1. monoclinic HfO2 (space group P2_1/c), substitutional La on the Hf site, net spin moment: 1 μB for charge 0, 0 μB for charge -1: r2SCAN (remark: from an extrapolated curve; such values missed their lab check) lattice relaxation energy in charge state 0, starting from the relaxed structure of charge state -1 0.69 eV, mean number of phonons emitted (Huang–Rhys factor) on relaxing in charge state 0 from the charge -1 geometry 23
2. wurtzite GaN (space group P63mc), As on N's site next to a vacancy of Ga, net spin 1 μB at charge -2 and 0 μB at charge -3: DD-r2SCAN (remark: such values missed their lab check) lattice relaxation energy in charge state -2, starting from the relaxed structure of charge state -3 0.50 eV, mean number of phonons emitted (Huang–Rhys factor) on relaxing in charge state -2 from the charge -3 geometry 13, effective phonon frequency ħΩ for charge state -2 in the -2/-3 configuration coordinate diagram 31 meV, lattice relaxation energy in charge state -3, starting from the relaxed structure of charge state -2 0.51 eV, mean number of phonons emitted (Huang–Rhys factor) on relaxing in charge state -3 from the charge -2 geometry 14, effective phonon frequency ħΩ for charge state -3 in the -2/-3 configuration coordinate diagram 30 meV
3. alpha-quartz SiO2 (space group P3221), interstitial Cu, net spin 1 μB at charge +2 and 0 μB at charge +1, in a metastable form at charge +1: r2SCAN (remark: from an extrapolated curve; such values missed their lab check) lattice relaxation energy in charge state +2, starting from the relaxed structure of charge state +1 1.07 eV, mean number of phonons emitted (Huang–Rhys factor) on relaxing in charge state +2 from the charge +1 geometry 33
4. β-Si3N4 (space group P63/m), interstitial Ag, net spin 0 μB at charge +1 and 1 μB at charge 0: HISS (remark: such values missed their lab check) lattice relaxation energy in charge state +1, starting from the relaxed structure of charge state 0 0.89 eV, mean number of phonons emitted (Huang–Rhys factor) on relaxing in charge state +1 from the charge 0 geometry 12, effective phonon frequency ħΩ for charge state +1 in the +1/0 configuration coordinate diagram 67 meV, lattice relaxation energy in charge state 0, starting from the relaxed structure of charge state +1 0.85 eV, mean number of phonons emitted (Huang–Rhys factor) on relaxing in charge state 0 from the charge +1 geometry 12, effective phonon frequency ħΩ for charge state 0 in the +1/0 configuration coordinate diagram 64 meV